Calculated properties

Crystal & Symmetry & System & Theory & max. displacement of host atoms [angstrom] \\
\hline
HfCoAs & Pnma, No. 62 & neutral H interstitial, 24 atoms per supercell & r2SCAN & 0.073 \\
Ta2AlC & R3m & neutral H interstitial, 28-atom cell & r2SCAN & 0.095 \\
Ba$_3$Se$_2$Po & P$\bar{3}$m1, No. 164 & neutral H interstitial, 24 atoms per supercell & r2SCAN & 0.083 \\
LiZnBO3 & P-1 & neutral Li interstitial, 48-atom cell & r2SCAN & 1.450 \\
Cu6CrO8 & Fm-3m & neutral F interstitial, 30-atom cell & PBEsol & 0.100 \\
MgIrZn$_2$O$_6$ & R3, No. 146 & neutral H interstitial, 40 atoms per supercell & r2SCAN & 1.010 \\
ordered CaSe$_{0.8}$Te$_{0.2}$ & I4/m, No. 87 & neutral H interstitial, 30 atoms per supercell & r2SCAN & 0.073 \\
Ta$_4$SnC$_2$As & P$\bar{6}$m2, No. 187 & neutral interstitial Ta, 32 atoms per supercell & r2SCAN & 1.975 \\